First-principles data

Formula; Symmetry; Case; Theory; WF [eV]
(001) Ca2Pt2Cd surface; No. 71; Ca-terminated, with Pt2Cd beneath; DFT (r2SCAN); 2.3
(10-1) AgMnS2 surface; No. 12; S-terminated, with AgMn beneath; DFT (r2SCAN); 5.2
(011) SrLaPt2 surface; No. 38; Sr-terminated, with Pt beneath; DFT (r2SCAN); 2.0
LaZnSn; P63/mmc; (0001) surface, ending in Zn over Sn; DFT (r2SCAN); 4.7
Ta2V3Si; P63/mmc; (11-20) surface, ending in Ta2VSi over 2 V; DFT (r2SCAN); 3.9
(100) NbCoSi surface; No. 62; Nb-terminated, with Nb beneath; DFT (r2SCAN); 3.8
(101) Th2Tl surface; No. 140; Th-terminated, with Tl beneath; DFT (r2SCAN); 3.2
Ti3SiC; Cmcm; (130) surface, ending in Si over Ti; DFT (r2SCAN); 4.2
(001) CaCu surface; No. 11; Ca-terminated, with Cu beneath; DFT (r2SCAN); 2.5
(110) GeV4Se8 surface; No. 119; terminated by 2 Se, with 2 Se and 2 V beneath; DFT (r2SCAN); 5.1
(110) Nb5AlSn2 surface; No. 140; terminated by 2 Nb, with Sn beneath; DFT (r2SCAN); 4.0
(011) Ti3Mn2RuSi3 surface; No. 38; TiMnSi-terminated, with Ru beneath; DFT (r2SCAN); 4.3
Y3Se4; C2/m; (001) surface, ending in Se over Y; r2SCAN+rVV10; 3.7
(110) Ni4B3 surface; No. 15; B-terminated, with B and 2 Ni beneath; DFT (r2SCAN); 5.4
(10-12) LaCuZnP2 surface; No. 156; P-terminated, with LaCu beneath; DFT (r2SCAN); 3.5
orthorhombic NiGe; Pnma; (101) surface, ending in Ge over Ge and 2 Ni; DFT (r2SCAN); 4.9
(110) ZrTi2N surface; No. 65; terminated by a half-occupied layer of Zr, with Ti beneath; DFT (r2SCAN); 3.6
(20-1) Y2MoCrSi2C surface; No. 8; terminated by a half-occupied layer of Y, with C beneath; DFT (r2SCAN); 3.1
(01-12) Ti5Si2C3 surface; No. 166; Si-terminated, with Ti, Ti, C and TiC beneath; DFT (r2SCAN); 4.1
(100) γ-MoNi3 surface; -; MoNi3-terminated, with MoNi3 beneath; DFT (r2SCAN); 5.1
BiPdTe; P213; (110) surface, ending in half a plane of Te over BiPd2Te; r2SCAN+rVV10; 4.9
(210) MgHf3N4 surface; No. 221; Hf2N2-terminated, with MgHfN2 beneath; DFT (r2SCAN); 2.4
MgTaCoIr; F-43m; (110) surface, ending in MgTaCoIr over MgTaCoIr; DFT (r2SCAN); 4.5
(001) tetragonal NbRu surface; -; Ru-terminated, with Nb beneath; DFT (r2SCAN); 4.0
(110) ScPdPtGa surface; No. 216; ScPdPtGa-terminated, with ScPdPtGa beneath; DFT (r2SCAN); 4.1
Y2Hf2N3; C2/m; (001) surface, ending in Hf over N; DFT (r2SCAN); 3.7
(0001) Cr3N2 surface; No. 167; N-terminated, with 3 Cr beneath; DFT (r2SCAN); 5.0
(100) LaPt4Ge12 surface; No. 204; terminated by 3 Ge (out of 4 Ge), with 4 Pt beneath; DFT (r2SCAN); 4.5
(101) MgMnRh4Ga2 surface; No. 123; terminated by a half-occupied layer of Rh, with 2 Ga beneath; DFT (r2SCAN); 4.6
(001) Sr2Pt3AuSi4 surface; No. 115; Sr-terminated, with Pt beneath; DFT (r2SCAN); 2.2
(100) CuAgZn2 surface; No. 123; terminated by a half-occupied layer of Zn, with CuAg beneath; DFT (r2SCAN); 4.3
(10-11) FeNb4S8 surface; No. 194; terminated by a half-occupied layer of Fe, with 2 S, 2 S and 4 Nb beneath; DFT (r2SCAN); 5.5